Within DFT (r2SCAN), a Zn atom (with a share of the trapped electrons; neighbours O at 1.96, 1.99 and 2.11 Å; nearest metal Ga at 2.46 Å; 3.58 Å from the defect) at interstitial H (charge -1; as a hydroxyl; nearest metals In at 2.6 Å, Zn at 2.6 Å, Ga at 2.7 Å, In at 2.7 Å and In at 2.7 Å) in amorphous InGaZnO4 (remark: such values missed their lab check; a learned potential made the glass; metals trap two of the electrons, and in HSE06 such forms are almost never as stable as charge +1) is found to have a ⁶⁷Zn quadrupolar coupling constant C_Q of 17.3 MHz and a quadrupole asymmetry parameter η of 0.17. Within r2SCAN+rVV10, the reaction C-H* + RuO4 → C-(RuO4·H)* at a full inhibitor layer of methanesulfonic acid (bound by MeSO3H + OH* → CH3SO3* + H2O; 0.7 per nm²) on methylated amorphous SiO₂ with 2.8 × 10¹⁴ Si-CH₃/cm² and 1.4 × 10¹⁴ OH/cm² (SiOCH model) (1.45 nm² cell) (remark: one patch of a glass that a learned potential made; the slab may have a lower form) is found to have a net Bader charge of the reacting C atom at the TS of -0.83 e and a net Bader charge of the reacting H atom at the TS of 0.44 e. Pd in an interstitial position in ferroelectric orthorhombic hafnium oxide (in the lowest form on its migration path) was studied in DFT (r2SCAN) (remark: not checked against measurements), where its relaxation volume ΔV_rel of the 0 charge state equals 15.5 Å³.